We ran r2SCAN+rVV10 on one Co atom on free-standing graphene with a divacancy whose 4 rim atoms each carry one H (where it lands) and found that its net Bader charge of Co is 0.46 e, its Hirshfeld-partitioned spin magnetization on Co is 2.56 μ_B, its total spin magnetic moment is 3 μ_B and its shortest Co-C distance is 2.12 Å.

We ran ωB97M-V/SMD//B3LYP-D4 on the aqueous-phase hydrolysis of the Al-O linkage by water in the Al(OH)2(H2O)-OAl(OH)2(H2O) cluster representing Al2O3 (3 further explicit waters, in pure water, hydrolysis) (remark: this method missed its lab check; includes the metal's uptake of water; the metal may hold too few waters; forms with a further bridge, which can be much lower, were left out) and found that its ΔG of the reactant complex vs. separated reactants (25 °C) is -12.4 kJ/mol, its G(TS) − ΣG(isolated reactants) for Al–O bond cleavage at 25 °C is 24.2 kJ/mol and its Gibbs free energy of the product complex relative to the separated reactants at 25 °C is 3.7 kJ/mol.

When the aqueous cleavage of the Si-H bond of SiF3-H by HF (3 further explicit waters, etchant at 1 mol/L, associative path) is calculated with PBE0-D3(BJ)/SMD//B3LYP-D4 (remark: this method missed its lab check), the Gibbs free energy barrier at 25 °C (largest rise from the reactants or any preceding minimum) is 48.2 kJ/mol and the log10 of the Eyring rate constant per bond (s⁻¹) at 25 °C and 1 M etchant is 4.3.

When gaseous InBr3(C2H4) is calculated with PBE0-D3(BJ), the μ is 3.79 D, the energy of the highest occupied molecular orbital is -8.30 eV, the calculated HOMO–LUMO gap is 5.96 eV, the E_ZPE is 145.4 kJ/mol, the standard molar entropy at 298 K is 456 J/(mol K) and the harmonic frequency of the mode with the highest IR intensity is 1044 cm^-1.

We ran r2SCAN ΔSCF on r2SCAN+rVV10 geometries on a surface Al atom (bonded to 6 Ni and 4 Al, and to Br of the adsorbate; 0.1 Å below the adsorbate-free surface's top heavy atom; one of 2 alike) beside reacted Br2 (split into 2 × Br (on Al and Ni)) on clean NiAl(110) (coverage 1.08 per nm²) (remark: its lab check passed, but had no case like this; its calibration, in a metal, may not carry over; other products may be lower) and found that its binding energy E_b of the aluminum 2p3/2 level with respect to the Fermi energy after calibration to one experimental line is 72.79 eV.

We ran r2SCAN+rVV10 on α-cristobalite SiO2(101) with 4.9 single silanols per nm² (1.63 nm² cell) and found that its valence band edge of the top half of the slab, referenced to the vacuum level is -8.31 eV and its LUMO energy of the top half of the slab with respect to the vacuum level is -1.58 eV.

When Co dissolved interstitially in a-SiCN:H with 39% H (charge +3, Fermi level at mid-gap, mean over cells' lowest sites) is calculated with r2SCAN+rVV10 on r2SCAN geometries (remark: not checked against measurements; the glass is a bond-switching model; charge or spin leaves the guest in some cells; the glass settled further in some cells), the dissolution energy relative to bulk Co is 7.28 eV and the E_sol (ref. free Co atom) is 2.38 eV.

We ran ωB97M-V//ωB97X-D3(BJ) on the gas-phase dissociation AlH2(NMe2)⁺ → AlH2⁺ + NMe2 (remark: not checked against measurements) and found that its dissociation energy at 0 K is 2.98 eV.

We ran r2SCAN+rVV10 on the reaction Si-O + H2O → Si-OH + H-O of one molecule with one Si-O bond in amorphous-phase Na2Si2O5 (at one 1.58 Å bond picked as typical, with the attacked Si bonded to 4 O, and the leaving O to 1 Si and 3 Na at angles of 92°, 108° and 132° to the bond, with the molecule beside it, before it reacts) (remark: a learned potential made the glass; other bonds change too) and found that its r(Si_attacked–O_leaving) is 1.58 Å, its d(Si–O) between the attacked atom and the O from the molecule is 3.41 Å, its internuclear distance r from the transferred H to the O of the attacking molecule is 0.97 Å and its internuclear distance r from the migrating H to the leaving-group O is 2.78 Å.

We ran DFT (LDA) on Hf0.5Zr0.5O2 in the polar orthorhombic phase (space group Pca2_1, No. 29) with uncompensated V_O on 3.12% of O sites ((111) film at -2% biaxial strain, one quasi-random Hf16Zr16O62 cell, single domain, axis 1 the long one and 3 along the polarization as counted from fluorite) (remark: not checked against measurements) and found that its effective piezoelectric coefficient d33,f of a clamped film along the film normal is -3.48 pm/V.

When diethyl disulfide adsorbed on bare Mo(110) (1.12 nm² cell) is calculated with r2SCAN+rVV10, the change in the cell's dipole moment on adsorption (positive if its positive end points outward) is 0.34 e Å, the Δφ on adsorption is -0.58 eV, the ΔZPE for adsorption is -0.05 eV and the harmonic-limit adsorption entropy at 250 °C, 1 bar is -180 J/(mol K).

When ScRhSi2 (Pnma, No. 62) (r2SCAN structure, axes b < a < c) is calculated with DFT-PBEsol, the Sharvin conductance per unit area through the (111) plane is 0.247 ×10¹⁵ S/m².

We ran hybrid DFT (HSE06) on a gallium interstitial in 4H-SiC (in the lowest form on its migration path) (remark: a rival form or path lies close; not checked against measurements) and found that its lowest of the three principal elastic dipole components, charge +3, Fermi level pinned to the VBM (positive = lattice dilation) is 9.5 eV, its intermediate principal component of the defect elastic dipole in charge state +3, Fermi energy at the valence-band maximum, positive for a defect that expands the host is 21.7 eV and its maximum principal elastic dipole, charge +3, E_F − E_VBM = 0 (positive for expansion) is 22.8 eV.

We ran PW6B95-D3(BJ)//ωB97X-D3(BJ) on the gas-phase abstraction Ru(CH2CHCHCH2)(PhEt) + CH3 → Ru(cyclo[C(CH2CH2)CHCHCHCHCH])(CH2CHCHCH2) + CH4 (PhEt: ethylbenzene) (remark: the same calculation in ωB97M-V missed its lab check on activation energies) and found that its enthalpy of activation at 298 K (doublet pathway, from separated reactants) is 43.0 kJ/mol.

We ran rev-vdW-DF2 on two-layer HfS2 with antiparallel alignment and atomic planes ordered AbC AcB from bottom to top (sites lettered from the bottom, anions in capitals) (remark: not checked against measurements) and found that its electrostatic potential step Δφ across the slab (vacuum above minus below) is 47.2 mV, its ω_shear (rigid layers) is 13.4 cm^-1, its interlayer breathing mode frequency in the rigid-layer approximation is 31.5 cm^-1 and its V_top − V_bottom (mean electrostatic potential at each layer's atoms) is 38.3 mV.

When Al-site Bi impurity at the 60° dislocation (b = 1/2⟨110⟩) in Al (Fm-3m, No. 225) (Burgers vector 1/2⟨110⟩, line along ⟨110⟩, glide plane (111), one defect per 8.5 Å of line) is calculated with DFT-PBEsol (remark: the same calculation in r2SCAN missed its lab check), the defect–dislocation binding energy, positive for attraction is 0.73 eV.

We ran r2SCAN+rVV10 on rescaled rev-vdW-DF2 geometries on F substituting for one Al atom at a depth of 2.5 Å in Al/Sc-terminated Al3Sc(111) (F relaxes off the site) (remark: the same calculation in rev-vdW-DF2 missed its lab check on pure metals) and found that its formation energy of substitutional F on the Al site relative to HF(g) − 1/2 H2(g) and Al(s) is 0.70 eV and its energy of the impurity at this site relative to the same kind of site 4.9 Å deep (negative means more stable here) is -0.23 eV.

When the aluminum vacancy in HfAl (Cmcm, No. 63) is calculated with r2SCAN + dilute-defect thermodynamics (remark: not checked against measurements), the E_f,eff (low T, stoichiometric composition) is 2.28 eV.

We ran r2SCAN+rVV10 on EtOH adsorbed on bare α-MoO3(010) (coverage 0.77 per nm², intact) and found that its E_def(surface) is 0.03 eV, its distortion energy of the adsorbate, E_dist,ads is 0.01 eV, its interaction energy between the deformed adsorbate and the deformed surface is -0.45 eV and its E_ads,nl (nonlocal dispersion part of the adsorption energy) is -0.20 eV.

When an O atom (bonded to 2 In and 2 Zn at 2.03 to 2.25 Å) in amorphous In-Ga-Zn oxide (In:Ga:Zn = 2:1:1) (defect-free, quenched sample 4) is calculated with r2SCAN with semicore states (remark: such values missed their lab check; a learned potential made the glass), the ¹⁷O QCC (C_Q) is 3.03 MHz.

When epitaxial Co strained to the in-plane lattice of Au(110) is calculated with rev-vdW-DF2 (remark: the same calculation in r2SCAN+rVV10 missed its lab check on wetting; two layers have merged into one denser, buckled layer), the incremental formation energy per atom of layer 3 vs. unstrained bulk metal is -0.17 eV and the energy to add 2 monolayers together from the unstrained bulk metal, per cell with one atom in each is 2.03 eV.

When the complex formed by the oxygen vacancy and a hydrogen interstitial in beta-Ga2O3 (on the O site with 3 Ga neighbours at a mean 1.91 Å, net spin 0 μB at charge +3 and 1 μB at charge +2, in a metastable form at charge +3) is calculated with HISS (remark: it has rearranged away from the named sites; one charge is never the lowest (negative U); the pair isn't bound at some charges; such values missed their lab check), the relaxation energy in charge state +3, from the equilibrium geometry of charge state +2 is 2.05 eV.

When a Zn atom (bonded to 4 O; 2.04 Å from the defect) at an O vacancy (charge 0; the missing O was bonded to 2 In and 1 Zn; nearest metals In at 1.8 Å, In at 1.9 Å, Zn at 2.0 Å, Ga at 3.0 Å and Zn at 3.4 Å) in a-InGaZnO4 model prepared by cooling at 3 K/ps is calculated with DFT (r2SCAN) (remark: not checked against measurements; a learned potential made the glass; with the core hole its sign may differ), the Zn 1s BE shift (initial state only) vs. mean Zn BE of the defect-free film is 0.45 eV and the initial-state ΔBE(Zn 1s) vs. the same atom without the defect is 0.54 eV.

When the gas-phase dissociative ionization e⁻ + AlMe2(acac) → AlMe2⁺ + acac + 2 e⁻ (acac: acetylacetonato) is calculated with r2SCAN-D4//ωB97X-D3(BJ) (remark: not checked against measurements), the reaction threshold energy from thermochemistry at 0 K is 12.05 eV.

When the gas-phase reaction Ti(tBu)(OMe)3 → TiH(OMe)3 + Me2C=CH2 is calculated with ωB97M-V//PBE0-D3(BJ) (remark: not checked against measurements), the reaction enthalpy ΔH_r at T = 298 K is 101.9 kJ/mol, the reaction free energy at 298 K and 1 bar is 51 kJ/mol, the reaction free energy at 500 K and 1 bar is 14 kJ/mol and the reaction free energy at 700 K and 1 bar is -22 kJ/mol.

When H2 adsorbed on H-covered Co(0001) (1 ML, fcc sites) (0.84 nm² cell) is calculated with r2SCAN+rVV10, the change in the cell's dipole moment on adsorption (positive if its positive end points outward) is 0.00 e Å, the Δφ on adsorption is 0.00 eV, the ΔZPE for adsorption is 0.02 eV and the harmonic-limit adsorption entropy at 250 °C, 1 bar is -44 J/(mol K).

We ran harmonic transition-state theory on rev-vdW-DF2 on the formation of Rh(CH3CH(CH2)CH3)(PF3)2* and Al(CH3CH(CH2)CH3)2Cl* from Rh(PF3)2* and Al(CH3CH(CH2)CH3)3Cl* on the Al/Rh-terminated RhAl(110) slab (remark: this method missed its lab check on barriers; an adsorbate has partly split) and found that its log10 of the site-normalized backward rate constant in s⁻¹ at unit coverages, 300 °C is -2.2.

When AlN(10-10) with 1 ML of OH on Al and 1 ML of H on N (1 ML = one per top-layer atom of that element) is calculated with r2SCAN on r2SCAN+rVV10 geometries (remark: the surface is metastable, as it has a lower form), the out-of-plane electronic dielectric constant at the center of a thin slab is 4.1.

When As substituting for one Co atom at a depth of 0.1 Å in Co/Si-terminated CoSi(100) is calculated with rev-vdW-DF2 (remark: this method missed its lab check on pure metals; metastable, as the impurity lies lower away from the site), the energy of the impurity at this site relative to the same kind of site 4.3 Å deep (negative means more stable here) is -4.06 eV.

We ran r2SCAN+rVV10 on rev-vdW-DF2 geometries on an ordered monolayer of the sulfonic acid C18H38O3S (R-SO3H → RSO3* + H*, R = octadecyl, H* on a surface anion) on bare monoclinic HfO2(001) (2.53 molecules per nm², 2 per cell) (remark: this kind of calculation missed its lab check; such changes were mostly too negative; includes a rearrangement of the surface) and found that its ΔΦ (vacuum level shift, no band bending) is -1.27 eV.

When self-trapped holes (a peroxide at charge +2) in amorphous In-Ga oxide (In:Ga = 2:1) (Fermi level at the conduction band minimum, against the perfect film) is calculated with hybrid DFT (HSE06) (remark: a learned potential made the glass; not checked against measurements, and a related check on crystals missed), the standard deviation over sites at the top of the valence band of the formation energy (charge +2) is 0.24 eV.

When a Zn atom (bonded to 4 O; 3.29 Å from the defect) at an O vacancy holding one H (charge -1; as H on metal; the missing O was bonded to 2 In and 2 Zn; nearest metals Zn at 2.0 Å, In at 2.1 Å, In at 2.3 Å, Zn at 2.4 Å and Ga at 2.7 Å) in amorphous oxide with a metal composition of In:Ga:Zn = 2:1:2 is calculated with HSE06 on r2SCAN geometries (remark: such values missed their lab check; a learned potential made the glass; it may ionize in a larger cell; metals trap two of the electrons, and in HSE06 such forms are almost never as stable as charge +1), the ⁶⁷Zn quadrupolar coupling constant C_Q is 19.8 MHz.